crystal, space group, system, functional, remark, result
Cr1 Mn3 Mo2, R-3m, -, r²SCAN, -, density of states N(E) averaged over approximately EF ± 0.2 eV 1.353 states/eV per atom; arithmetic mean of the Voigt and Reuss shear moduli 95.53 GPa; Hill-averaged Young's modulus 258.7 GPa; single-crystal elastic constant C11 426.3 GPa; single-crystal elastic constant C12 236.0 GPa; single-crystal elastic constant C13 219.0 GPa
Cr1 Cu1 Te2, R-3m, P = 2 GPa, TM, -, density of states N(E) averaged over approximately EF ± 0.2 eV 0.222 states/eV per atom; Fermi velocity averaged over the Fermi surface 2.803 10⁵ m/s; spin polarisation near the Fermi level 24.10 %; largest local magnetic moment (spin contribution) 2.952 μ_B
As1 Ca2 Cs2 P1, P4mm, -, MACE-MPA-0 (machine-learned potential), -, single-crystal elastic constant C44 7.71 GPa; Hill-averaged Poisson ratio 0.293; longitudinal wave speed cL in a polycrystal 3.314 km/s; transverse elastic wave velocity in the polycrystal 1.794 km/s; elastic-constant Debye temperature TD 181.9 K
HfTi3CrC5, R3m, -, GGA-PBEsol, -, formation enthalpy -0.70 eV per atom
LuCo, Cmcm, -, MACE-MPA-0 (machine-learned potential), -, bulk modulus B0 79 GPa
Mn3GeSn2, P6/mmm, no spin, optB88-vdW, -, density of states N(E) averaged over approximately EF ± 0.4 eV 1.692 states/eV per atom
Cu3 S4 Sb1, Amm2, Ima2 ordering, BLYP, doubtful: a label or description may not fit the structure that was computed, density of states N(E) averaged over approximately EF ± 0.4 eV 0.524 states/eV per atom
Mn3 O7 P1, R3m, -, HSE, -, largest local magnetic moment (spin contribution) 3.767 μ_B
Cl1 Fe1 S1, C2/m, -, rev-vdW-DF2, -, calculated band gap 0.00 eV
Nb1 O11 Pb1 Ta1 V2, R3m, +2% (0001) biaxial strain, DD-PBE0, -, calculated lowest direct bandgap 4.127 eV
palmierite-type strontium orthovanadate, -, +1% (10-10) biaxial strain, MACE-MPA-0 (machine-learned potential), -, E(ε) − E(0) 1.283 meV atom⁻¹; mean in-plane stress σ∥ (positive = tensile) 1.367 GPa
IrSn2, Fm-3m, -, GGA-PBEsol, -, single-crystal elastic constant C44 33.87 GPa; Hill-averaged Poisson ratio 0.370; longitudinal wave speed cL in a polycrystal 3.985 km/s; transverse elastic wave velocity in the polycrystal 1.808 km/s; elastic-constant Debye temperature TD 219.0 K
As1 Pb1 Se1, Pnna, -, r²SCAN-L, -, calculated band gap 0.00 eV
Cd3 S4 Zn1, R-3m, P = 8 GPa, B1WC, -, calculated band gap 1.04 eV
Cr1 O8 Sn2 Ta1, Immm, -, MACE-MPA-0 (machine-learned potential), without LO-TO splitting, highest optical phonon frequency at Γ 782 1/cm
Cr2 Sc1 Si2, I4/mmm, -, r²SCAN+SOC, not the ground state, density of states N(E) averaged over approximately EF ± 0.2 eV 0.726 states/eV per atom; largest local magnetic moment (spin contribution) 0.838 μ_B; largest absolute orbital contribution to an atom's magnetic moment 0.003 μ_B
Hf1 Mn4 W1, P-3m1, -, BLYP, -, density of states N(E) averaged over approximately EF ± 0.4 eV 1.456 states/eV per atom
sodium chromate, R-3, "ε_biax = +1% in the (0001) plane, all other strains zero", r²SCAN, -, ⟨dNN⟩ 1.827 angstrom; minimum distance from O to its nearest neighbors 1.638 angstrom; largest O–ligand distance in the first coordination shell 1.650 angstrom
Cu1 P2 U1, P4/nmm, -, r²SCAN, -, transverse elastic wave velocity in the polycrystal 2.687 km/s; elastic-constant Debye temperature TD 345.3 K
Cd6S2SeTe3, Cm, -, Stillinger-Weber (force field), -, lowest Γ-point phonon frequency excluding acoustic modes (imaginary reported as negative) 57.06 1/cm
Ag1 Co7, Fm-3m, -, BEEF-vdW, -, density of states N(E) averaged over approximately EF ± 0.2 eV 1.296 states/eV per atom; spin polarisation near the Fermi level -80.91 %; largest local magnetic moment (spin contribution) 1.754 μ_B
chromium(II) sulfide, P63/mmc, -1.2% (0001) biaxial strain, r²SCAN, -, net magnetic moment μ 0.00 μ_B/atom
Mn3Zn11, Immm, -3% biaxial strain in the (001) plane, GGA-PBEsol, -, lattice parameter along the a axis 2.576 angstrom; b 11.29 angstrom; c-axis lattice parameter 12.86 angstrom; theoretical density 7.848 g cm⁻³; ⟨dNN⟩ 2.485 angstrom; minimum distance from Zn to its nearest neighbors 2.426 angstrom
Cd1 Se3 Te2 Zn4, Cm, +1.6% (001) biaxial strain, r²SCAN, -, calculated band gap 1.25 eV